Calculated properties

We ran PBE0-D3(BJ) on the gas-phase reaction SiMe3(dmae) → SiMe3 + dmae (dmae: 2-dimethylaminoethoxo) and found that its Si-O distance to the leaving ligand in the reactant is 1.656 Å, its Si-N distance to the leaving ligand in the reactant is 3.460 Å, its total Wiberg-Mayer bond order to the leaving ligand is 0.77, its relaxed force constant of the bond that breaks is 424 N/m, its Bader charge on the leaving ligand in the reactant is -0.83 e and its electronic dissociation energy to unrelaxed fragments is 490 kJ/mol.